DFT results

According to r2SCAN meta-GGA, chalcopyrite zinc germanium phosphide (space group I-42d) has a density of 4.17 g/cm³, an energy above competing phases of -42 meV/atom and a cohesive energy of 3.32 eV/atom. Measurements on it find a density of 4.12 g/cm³ (single crystal). At the HSE06 hybrid DFT level, GdLuO$_{3}$ (space group Pnma) shows a calculated least direct gap of 6.08 eV. According to r2SCAN meta-GGA, YbAuGe (space group P63/mmc) has a magnetic moment of 0.0 μB/atom. At the G0W0 with the Bethe-Salpeter equation (from r2SCAN) level, Sr$_{2}$LuSbO$_{6}$ (space group R-3) shows an energy of the lowest direct exciton by G0W0 and the Bethe-Salpeter equation of 5.92 eV and a calculated binding energy of the exciton that the optical gap counts of 0.52 eV. According to spin-polarised G0W0@r2SCAN (with PBEsol+U's spin-orbit coupling added), BaNi$_{2}$(AsO$_{4}$)$_{2}$ (space group R-3) has a splitting of the conduction edge between the spins by G0W0 from r2SCAN with spin-orbit coupling of 0.00 eV, a band gap by G0W0 from r2SCAN with spin-orbit coupling of 4.62 eV and a margin from the conduction edge up to the lowest empty d level by G0W0 from r2SCAN with spin-orbit coupling of 0.48 eV. According to r2SCAN+rVV10, Tl$_{2}$CaGeTe$_{4}$ (space group I-42m) has a calculated least direct gap of 0.59 eV. At the r2SCAN meta-GGA level, Ti$_{2}$Co$_{3}$Ni$_{3}$ (space group P6$_{3}$/mmc) shows a largest atomic moment of 1.25 μB, a magnetisation of 0.36 T, a size of the spin polarisation at Fermi level of 75 % and a lead of parallel spins over the best other order of 70 meV per magnetic atom. At the HSEsol level, Tl$_{2}$AuInS$_{4}$ (space group I4/mcm) shows a formation energy of -0.4 eV/atom. According to DD-r2SCANH, K$_{2}$CS$_{3}$·2H$_{2}$O (space group P1) has a calculated band gap of 4.4 eV. At the rev-vdW-DF2 level, RbTaCl$_{6}$ (space group C2/c) shows a formation energy of -1.7 eV/atom. In the lab, RbTaCl6 (phase not stated) shows a formation enthalpy of -1363.9 kJ/mol (single crystal, 298 K). At the r2SCAN meta-GGA level, Fe$_{2}$GeSe$_{4}$ (space group Pmn2$_{1}$) shows a calculated least direct gap of 0.58 eV. According to r2SCAN meta-GGA, Sr4ZrRu3O12 (space group P21/c) has a largest atomic moment of 1.14 μB, a size of the spin polarisation at Fermi level of 100 % and a lead of parallel spins over the best other order of 9 meV per magnetic atom. At the HSE06 hybrid DFT level, Ra$_{2}$BiTaO$_{6}$ (space group C2) shows a calculated least direct gap of 3.22 eV, a density of 9.43 g/cm³ and an energy above competing phases of 25 meV/atom. At the r2SCAN meta-GGA level, Cs$_{2}$AgZnF$_{6}$ (space group P4$_{2}$/mnm) (remark: the magnetic order is undecided) shows a largest atomic moment of 0.53 μB, a magnetisation of 0.00 T and a lead of parallel spins over the best other order of -0.9 meV per magnetic atom. At the r2SCAN meta-GGA level, Ra$_{4}$Cu$_{3}$TeO$_{12}$ (space group R-3m) shows a density of 8.29 g/cm³, an energy above competing phases of 77 meV/atom, a cohesive energy of 4.36 eV/atom and a states at Fermi level of 0.34 per eV per atom. According to r2SCAN meta-GGA, Mn2Ni4AlSn (space group P4/mmm) has a largest atomic moment of 3.84 μB, a magnetisation of 1.09 T, a size of the spin polarisation at Fermi level of 29 % and a lead of parallel spins over the best other order of 32 meV per magnetic atom.